Q: What does PBEsol ΔSCF on r²SCAN+rVV10 geometries give for a Co atom (in C5H5Co; bonded to 5 C, and to 3 Co of the surface) of the adsorbed product of the step Co(C5H5)(CO)* → Co(C5H5)* + CO* (earlier: CoCp(CO)2 dissociates at its bond to CO) on clean Co(0001) (coverage = 1.19/nm2) (remark: its lab check passed, but had no case like this; its calibration, in a metal, may not carry over; the product may have lower forms; about the mean of a spin-split line; less sure for a transition metal in a compound)?
A: The core-level Co 2p3/2 binding energy (from the Fermi level, calibrated to one measured line) is 778.28 eV.